Simulation summary

1. gas-phase dissociative ionization e⁻ + As(vinyl) → As + C2H3⁺ + 2 e⁻: PBE0-D3(BJ)//ωB97X-D3(BJ) (remark: not checked against measurements) thermochemical onset at 0 K 11.62 eV
2. a-In–Ga–Zn–O with cation ratio In:Ga:Zn = 1:1:2, O atom (bonded to 1 In and 2 Ga; 2.79 Å from the defect) at interstitial H (charge +1; as a hydroxyl; nearest metals Zn at 2.3 Å, Ga at 2.4 Å, Ga at 2.7 Å, Zn at 2.9 Å and Zn at 3.1 Å): HSE06 on r²SCAN geometries (remark: such values missed their lab check; a learned potential made the glass; includes a lasting rearrangement of the glass) ¹⁷O quadrupolar coupling constant C_Q 5.61 MHz
3. Cl on O's site in amorphous InGaZnO4 (cooled at 3 K/ps), at an O site originally bonded to Ga at 1.87 Å, Zn at 2.06 Å, In at 2.12 Å, Fermi level at the conduction band minimum, against ½Cl2 and ½O2: HSE06 (remark: a learned potential made the glass; not checked against measurements; one site in one model) energy required to form the defect in charge state +1 1.07 eV, energy required to form the defect in charge state -1 2.58 eV
4. rhombohedral aluminum fluoride, $\mathrm{La_{Al}}$ defect: HSE06 (remark: less sure for a partly filled d or f shell; a charge may not be stable; the host's gap may be too narrow) (0/1+) level relative to the valence band maximum 0.52 eV, (0/1+) level's depth below the conduction band minimum 10.01 eV
5. zincite (zinc oxide), $\mathrm{As_{Zn}}$ defect, best-case growth conditions for incorporation, μ_As = 0 eV and μ_Zn = -1 eV with the elemental standard states as zero: r²SCAN with HSE06 band edges (remark: not checked against measurements) formation energy E$_f$ of the defect with charge +2 for a Fermi level at the top of the valence band -1.79 eV, formation energy E$_f$ of the defect with charge +1 for a Fermi level at the top of the valence band -0.49 eV
6. free-standing (110)-cut membrane of rutile-structured TiO$_2$ (P42/mnm) comprising 6 cationic layers, before adsorption: LDA on r²SCAN+rVV10 geometries (remark: not checked against measurements; these methods wrongly put other TiO2 phases below rutile) energy relative to bulk rutile (P42/mnm) 160.5 meV per cation
7. single Ru adatom on Mo(110) with 0.25 ML Au substituted into the top layer: PBEsol (remark: the same calculation in r2SCAN+rVV10 missed its lab check on metal adatoms; the added element's arrangement is assumed) adatom binding energy relative to the free atom (negative = bound) -7.081 eV
8. Li adatom on free-standing 1H-MoS$_2$ monolayer with a θ = 21.8° 5-7 tilt GB featuring S-S bonds, TS for passing through the sheet: r²SCAN+rVV10 (remark: the spin state depends on the k-mesh) Hirshfeld spin moment of Li 0.00 Bohr magnetons, net spin moment 3 Bohr magnetons
9. quartz (silica) [P3$_2$21, trigonal], $\mathrm{As_{Si}}$-$\mathrm{N_{O}}$ complex, charge -1, spin 1/2, about C1 symmetry, nucleus: N with 1 Si at 1.64 Å and 1 As at 1.70 Å, part of the defect, 1.7 Å from the atom with the most spin: HSE06 (remark: this charge is never the stable one) ¹⁴N isotropic hyperfine coupling constant 8.59 MHz, nitrogen-14 anisotropic hyperfine parameter (A∥ − a)/2 6.14 MHz, ¹⁴N quadrupole coupling constant e²qQ/h 3.04 MHz, asymmetry parameter η 0.31, Voronoi spin population of the atom 0.099 electrons, s-projected spin magnetization within the atom's PAW sphere 0.004 electrons
10. gaseous ZnCl(NiPr2), name: chloro(diisopropylamido)zinc: PBE0-D3(BJ)//ωB97X-D3(BJ) (remark: not checked against measurements) VIE 7.60 eV, AIE 7.37 eV, EA_ad 0.42 eV, vertical detachment energy of the anion 1.65 eV
11. cyclo[CH$_2$CHCHCHCHCH] surface species on ruthenium (10$\bar{1}$1): r²SCAN+rVV10//rev-vdW-DF2 (remark: the same calculation in rev-vdW-DF2 missed its lab check) formation energy w.r.t. CH$_4$(g) + H$_2$(g) 4.31 eV
12. the gas-phase ion-pair formation e⁻ + WOCl → WCl⁺ + O⁻ + e⁻: B2GP-PLYP-D3(BJ)//ωB97X-D3(BJ) (remark: not checked against measurements) thermochemical onset at 0 K 14.25 eV